When Ir on In's site in InAl7N8 (Cm) (an ordered alloy) is calculated with r2SCAN with HSE06 band edges, the highest stable charge state is 2 e and the lower limit of the stable charge states is -2 e.
When a Si dangling bond (backed by two Si and one O) near the interface of La-doped HfO2/SiO2 on Si(001) (0.4 Å into the Si from interface 4, the lower (001) face of Si against SiO2, total charge 0, reaction: Si• + H2 → Si-H + H) is calculated with HSE06 hybrid DFT (remark: one path at one site in one model; this method missed its lab check), the reaction energy at infinite separation of reactants and products is 0.88 eV.
We ran rev-vdW-DF2 on the band of the antisymmetric C-H stretch of CH3 bonded to Pt (6 modes per cell) at the reacting site after the step Pt(MeCp)Me3 → C9H15Pt* + H* (Pt(MeCp)Me3 dissociates at a C-H bond of the ring's methyl) on bare Ru(0001) surface (1.0 nm² surface cell) (remark: the product may have lower forms) and found that its avg. bond length (stretching bonds) is 1.101 Å.
When hydrolytic cleavage of the silicon–oxygen bond of the SiGe model compound SiH(GeH3)2-OH by H2O in an aqueous medium (microsolvated by 3 additional waters, in pure water, associative channel) is calculated with ωB97M-V/SMD//B3LYP-D4 (remark: this method missed its lab check; in ωB97M-V/SMD it lies below a neighboring minimum, so is no barrier from that side), the Gibbs free energy of the first transition state (Si-O bond formation and 2 H transfers) relative to the separated reactants at 25 °C is 83.4 kJ mol⁻¹ and the Gibbs energy change from the separated reactants to transition state 2 (Si–O bond scission accompanied by 2 hydrogen transfers) at 25 °C is 85.2 kJ mol⁻¹.
When the Ge(OH)3-OGe(OH)3 cluster model of GeO2 at the second transition state of germanium–oxygen bond scission by HF2⁻ in aqueous medium (2 further explicit waters, etchant at 1 mol/L, associative path; at this point: Ge-O breaks and H transfer) is calculated with ωB97M-V/SMD//B3LYP-D4, the Ge-O Wiberg bond order (bond to the leaving group) is 0.40, the IAO partial charge of the central Ge is 1.76 e and the charge of the departing O atom in the intrinsic atomic orbital basis is -0.88 e.
When a recoiling N atom in Si2N2O (sinoite structure, axes c < b < a, bonded to 3 Si, 200-atom cell at 0 K, kicked about 3° off [-100], 76° from pointing at a bonded neighbour, on a line that passes 0.2 Å from the N atom 3.9 Å ahead, one trajectory after a recoil of 18.8 eV) is calculated with PBEsol on r2SCAN geometries (remark: not checked against measurements), the stored defect energy after relaxation is 7.66 eV.
We ran HSE06 + transition-state theory with r2SCAN prefactors on interstitial hydrogen in amorphous indium hafnium oxide (In:Hf = 5:1) (155-atom model no. 1) (remark: a learned potential made the glass; the activation energy is too high, to judge by measurements on In-Ga-Zn oxides) and found that its log10 of the defect diffusivity in cm²/s, charge +1, 100 °C is -18.5, its log10 of the defect diffusivity in cm²/s, charge +1, 200 °C is -14.9, its log10 of the defect diffusivity in cm²/s, charge +1, 300 °C is -12.5 and its log10 of the defect diffusivity in cm²/s, charge +1, 400 °C is -10.8.
We ran PBE0-D3(BJ)//ωB97X-D3(BJ) on the gas-phase dissociative ionization e⁻ + Co(CO)2(NO)(py) → Co(CO)2(py) + NO⁺ + 2 e⁻ (py: pyridine) (remark: not checked against measurements) and found that its thermodynamic threshold (T = 0 K) is 11.52 eV.
When F on O's site next to Zn on Al's site in α-Al2O3 (R-3c) (charge +1, spin 1/2, about C1 symmetry, nucleus: O with 3 Al at 1.91 to 2.00 Å, with the most spin) is calculated with DD-PBE0 on HSE06 geometries, the ¹⁷O Fermi contact term is -56.1 MHz, the electron–nuclear dipolar coupling constant T for ¹⁷O (A∥ = A_iso + 2T) is -119 MHz, the ¹⁷O quadrupolar coupling constant CQ is -13.0 MHz and the Voronoi spin population of the atom is 0.762 electrons.
When the reaction GaCl3(g) + H* → GaCl2* + HCl(g) (exchange with a surface group; the two bonds swap partners) at a surface Sn atom next to Ge on Ge(001)-(2×1)-H surface (2.56 nm² supercell) is calculated with HSE06-D3(BJ)//r2SCAN+rVV10 (remark: not checked against measurements), the adsorption energy of the reactant before it reacts (negative values mean binding) is -1.05 eV, the E_rxn (separated products vs. separated reactants) is -0.27 eV, the energy of reaction from isolated reactants to adsorbed products, before any product desorbs is -0.61 eV and the energy required to desorb the gaseous product is 0.34 eV.
When hydrolytic cleavage of the silicon–germanium bond of the SiGe model compound Si(OH)3-Ge(SiH3)3 by H2O in an aqueous medium (microsolvated by 3 additional waters, in pure water, associative channel) is calculated with LC-ωPBE-D3(BJ)/SMD//B3LYP-D4 (remark: this method missed its lab check; in ωB97M-V/SMD it lies below a neighboring minimum, so is no barrier from that side), the activation free energy from the separated reactants to the first transition state (Si–O bond formation) at 25 °C is 59.4 kJ mol⁻¹ and the ΔG‡ for H transfer via TS3 measured from the separated reactants at 25 °C is 42.9 kJ mol⁻¹.
When SiH3Cl* → SiH2Cl* + H* on a CoSi(100) slab (Co/Si-terminated) with a preadsorbed Cp coverage of 1.9 nm⁻² (supercell area of 1.56 nm²) is calculated with rev-vdW-DF2 (remark: this method missed its lab check on clean surfaces' barriers; it may split as it lands), the activation energy from the adsorbed reactant is 0.47 eV.
When an ordered monolayer of the carboxylic acid C13H23F3O2 (R-COOH → RCOO* + ½ H2, R = 12,12,12-trifluorododecyl) on pristine Ta(110) (2-molecule cell, 3.72 molecules/nm²) is calculated with rev-vdW-DF2 (remark: not checked against measurements; a carboxylate has bent over, and binds through its carbon too), the energy change per molecule on reaction of the gas with the uncoated surface (negative if energy is released) is -4.48 eV and the monolayer formation energy per unit area from the uncoated surface and the gas (negative if favourable) is -16.7 eV/nm².
We ran r2SCAN meta-GGA on polar o-Hf0.5Zr0.5O2 with 6.25% of the cations replaced by Lu and 1.56% of the O sites left vacant as compensation (ε = -2% (biaxial), (001) film, Hf15Zr15Lu2O63 SQS supercell, uniform P reversal along the tetragonal-mediated path) (remark: the same calculation in r2SCAN+rVV10 missed its lab check; real films switch at far lower fields) and found that its intrinsic coercive field from the maximum slope of the switching path, forward is 10.9 MV/cm and its intrinsic coercive field from the maximum slope of the switching path, backward is 9.1 MV/cm.
When a C atom (bonded to 3 C and As) of intact adsorbed AsH2(tBu) on pristine Cu(111) (coverage 1.14 × 10¹⁴ cm⁻²) is calculated with PBEsol ΔSCF on r2SCAN+rVV10 geometries (remark: not checked against measurements; the hole is probably overscreened in this small cell), the core-level C 1s binding-energy shift (relative to C bonded to 3 C and As in gaseous AsH2(tBu), after adding the adsorbate-free surface's work function) is -0.66 eV.
When the ligand exchange V(N(CH3)2)4 + AlH3 → VH(N(CH3)2)3 + AlH2(N(CH3)2) in the gas phase is calculated with transition-state theory with Eckart tunneling on ωB97M-V//ωB97X-D3(BJ) (remark: not checked against measurements; overstated, as the saddle lies below the reactants; the pair may be trapped as a complex), the log10 k at 100 °C (high-pressure limit, k in cm³ molecule⁻¹ s⁻¹) is -10.9, the log10 k at 200 °C (high-pressure limit, k in cm³ molecule⁻¹ s⁻¹) is -11.3, the log10 k at 300 °C (high-pressure limit, k in cm³ molecule⁻¹ s⁻¹) is -11.5 and the log10 k at 400 °C (high-pressure limit, k in cm³ molecule⁻¹ s⁻¹) is -11.6.
We ran LAK on r2SCAN geometries on a Zn atom (with a share of the trapped electrons; neighbours O at 1.93 and 2.05 Å; nearest metal Zn at 2.37 Å; 1.65 Å from the defect) at an O vacancy with one H 3.2 Å away (charge -1; as H on metal; the missing O was bonded to 4 Zn; the metals nearest to the vacant site are Zn at 1.5 Å, Zn at 1.6 Å, Zn at 2.0 Å, Zn at 2.7 Å and Zn at 3.2 Å) in amorphous oxide of In and Zn in the atomic ratio 1:3 (remark: such values missed their lab check; a learned potential made the glass; it may ionize in a larger cell; metals trap two of the electrons, and in HSE06 such forms are almost never as stable as charge +1; the sign means little, as η is near 1) and found that its zinc-67 quadrupolar coupling C_Q is 40.9 MHz and its EFG tensor asymmetry is 0.94.
We ran r2SCAN meta-GGA on an H atom (of a hydroxyl; nearest O at 0.975 and 1.79 Å; its O has Ga at 1.95 Å (which has 5 O), In at 2.16 Å (5 O)) at interstitial H (charge +1; as a hydroxyl; nearest metals Ga at 2.4 Å, Ga at 2.4 Å, In at 2.8 Å, In at 2.9 Å and Ga at 3.0 Å) in amorphous oxide of In and Ga in the atomic ratio 1:1 (remark: such values missed their lab check, which had only other elements; a learned potential made the glass; includes a lasting rearrangement of the glass) and found that its ²H quadrupole coupling constant C_Q is 0.262 MHz and its EFG tensor asymmetry is 0.03.
When the reaction O-H* + Mg(EtCp)2 → O-Mg(EtCp)* + EtCpH (first ligand exchange) on α-cristobalite SiO2(101) surface with 4.9 single silanol groups/nm² (cell area 1.63 nm²) is calculated with HSE06-D3(BJ)//r2SCAN+rVV10, the calculated energy gap of the unreacted thin slab including surface states is 7.75 eV, the position of the slab's highest filled level on the vacuum scale prior to the reaction step is -9.20 eV, the position of the initial slab's lowest empty electronic state relative to E_vac is -1.44 eV, the calculated energy gap of the reacted thin slab including surface states once any gaseous product has left is 5.05 eV, the slab HOMO energy vs. vacuum after reaction (any gas-phase product removed) is -6.43 eV and the vacuum-aligned lowest empty level of the slab after reaction and purge of any gaseous product is -1.38 eV.
We ran r2SCAN-D4/SMD//B3LYP-D4 on the aqueous cleavage of the Ge-O bond of Ge(OH)3-OSiH3 (a cluster model of SiGe's oxide) by HF2⁻ (6 further explicit waters, etchant at 1 mol/L, associative path) (remark: this method missed its lab check) and found that its activation free energy at 25 °C (largest rise from the reactants or any earlier minimum) is 33.9 kJ mol⁻¹ and its log10 of the reaction rate per bond in 1/s from the Eyring equation at 25 °C with 1 M etchant is 6.9.
When an O atom (bonded to Ru, and to Pd of the surface; one of 3 alike) of intact adsorbed RuO4 on pristine Pd(111) (coverage 0.95 × 10¹⁴ cm⁻²) is calculated with RPBE ΔSCF on r2SCAN+rVV10 geometries (remark: not checked against measurements), the O 1s binding energy shift relative to O bonded to Ru in gas-phase RuO4 (work function of the adsorbate-free surface added) is -4.42 eV.
We ran r2SCAN+rVV10 on V_O close to the interface in SiO2/Si(001) model 3 (5.7 Å into the amorphous SiO2 from interface 1, total charge 0, reaction: Si-Si + H2O → Si-OH + H-Si) (remark: one path at one site in one model; not checked against measurements) and found that its formation energy of the initial state from the neutral site and gas-phase H2O is -0.57 eV, its apparent activation energy relative to the separated neutral site and gas-phase H2O is 0.78 eV and its energy of the final state with respect to the neutral site plus free H2O is -2.32 eV.
We ran r2SCAN+rVV10 on rev-vdW-DF2 geometries on an ordered monolayer of the amine C6H7N (R-NH2 → RNH2*, R = phenyl) on pristine Pt(111) (2-molecule cell, 5 molecules/nm²) (remark: not checked against measurements) and found that its bare-substrate work function is 5.83 eV.
We ran DFT (PBEsol) on tetragonal (P42/nmc) Hf0.5Zr0.5O2:La,H with La at a cation-site fraction of 6.25% and H at an anion-site fraction of 3.12% (0 GPa, Hf15Zr15La2O62H2 quasirandom supercell, single configuration) (remark: not checked against measurements) and found that its pseudocubic short-axis length is 5.086 Å, its intermediate pseudocubic lattice parameter is 5.109 Å and its length of the longest pseudocubic cell edge is 5.190 Å.
When the reaction Ge-Se + NH3 → Ge-NH2 + H-Se of one molecule with one Ge-Se bond in amorphous GeSe (at one 2.4 Å bond picked as typical, with the attacked Ge bonded to 2 Se and 2 Ge, and the leaving Se to 2 Ge at an angle of 96° to the bond) is calculated with PBE0-D3(BJ) on r2SCAN+rVV10 geometries (remark: a learned potential made the glass; the attacked bond doesn't fully break), the calculated Eg(Γ) of the product cell is 1.84 eV.
We ran DD-RSH-CAM on Rh on Al's site in InAlP2 (P-4m2) and found that its nearest-neighbour distance dNN of Rh (neighbour: P), charge +2 is 2.26 Å, its displacement of Rh from the lattice site in charge state +2 is 0.00 Å, its nearest-neighbour distance dNN of Rh (neighbour: P), charge +1 is 2.29 Å, its displacement of Rh from the lattice site in charge state +1 is 0.12 Å, its nearest-neighbour distance dNN of Rh (neighbour: P), charge 0 is 2.30 Å and its displacement of Rh from the lattice site in charge state 0 is 0.28 Å.
We ran transition-state theory with Eckart tunneling on PW6B95-D3(BJ)//ωB97X-D3(BJ) on the gas-phase ligand-exchange reaction MoH(O)2Br + AlH3 → MoH2(O)2 + AlH2Br (remark: not checked against measurements; in ωB97M-V at 300 °C it's limited by collisions, so only an upper bound; overstated, as the saddle lies below the reactants; the pair may be trapped as a complex) and found that its log10 k at 100 °C (high-pressure limit, k in cm³ molecule⁻¹ s⁻¹) is -9.4, its log10 k at 200 °C (high-pressure limit, k in cm³ molecule⁻¹ s⁻¹) is -9.4, its log10 k at 300 °C (high-pressure limit, k in cm³ molecule⁻¹ s⁻¹) is -9.4 and its log10 k at 400 °C (high-pressure limit, k in cm³ molecule⁻¹ s⁻¹) is -9.4.
We ran harmonic transition-state theory on rev-vdW-DF2 on the reaction SiH3SiH2* → SiH3* + SiH2* on Si-terminated Mo3Si(110) precovered with 5.9 O per nm² (1.35 nm² cell) (remark: this method missed its lab check on clean surfaces' barriers; the layer rearranges into a higher form than its reference, and a lower one may exist; an adsorbate has partly split) and found that its base-10 logarithm of the forward reaction rate constant in s⁻¹ at 200 °C is 8.8, its base-10 logarithm of the forward reaction rate constant in s⁻¹ at 300 °C is 9.6 and its base-10 logarithm of the forward reaction rate constant in s⁻¹ at 400 °C is 10.1.
When Mg on Zn's site in ZnTe (F-43m) (neutral) is calculated with HSE06 hybrid DFT, the nearest-neighbor Mg–Te distance (4 Te atoms) is 2.75 Å and the radial force constant kr between Mg and each of its 4 nearest Te neighbours is 3.7 eV/Å².
When a shorted capacitor of polar (Pca21) Hf0.5Zr0.5O2 (111) between Pt(111) electrodes (6 cation planes thick, ordered alloy, fcc Pt strained to fit the film, abrupt single-domain model, polarization counted from cubic fluorite, with W in place of all the outermost cations and 1 O added for each outermost cation at its top interface, polarized toward the top interface, at the interface that the polarization points toward) is calculated with r2SCAN+rVV10 (remark: not checked against measurements; an electrode reconstructed; the film became distorted at an interface; the film reconstructed here), the number of contacts from film O to electrode Pt, normalized by interface area is 8.8 per nm², the minimum distance between O in the film and Pt in the electrode is 2.01 Å and the mean contact distance d(O_film–Pt_electrode) is 2.13 Å.
We ran HSE06 hybrid DFT on a complex of one arsenic vacancy and 2 hydrogen atoms near the interface of Al2O3 on the cation-terminated In0.5Ga0.5As(001) surface (2.0 Å into the In0.5Ga0.5As from interface 1, its upper cation-terminated (001) face against Al2O3) (remark: one site in one model; includes a wider rearrangement of the stack; not checked against measurements) and found that its binding energy (positive if bound) relative to 2 separate atoms of interstitial H 7.3 Å into the In0.5Ga0.5As (Fermi level at mid-gap of In0.5Ga0.5As) is 1.73 eV and its binding energy (positive if bound) relative to 2 separate atoms of interstitial H 7.3 Å into the In0.5Ga0.5As (Fermi level at the CBM of In0.5Ga0.5As) is 2.25 eV.
In experiments on GaAs (F-43m), the defect level above the valence band is 0.52 eV (for Fe, acceptor, deep) and the defect level below the conduction band is 0.85 eV (for Fe, 218 K, acceptor, substitutional, DLOS). When a Fe dopant on a Ga site in ZB gallium monoarsenide (spin-polarized, total moment 5 μB at charge state 0 and 4 μB at charge state -1) is calculated with DD-r2SCAN, the (0/-1) level relative to the valence band maximum is 0.56 eV and the (0/-1) level's depth below the conduction band minimum is 0.79 eV.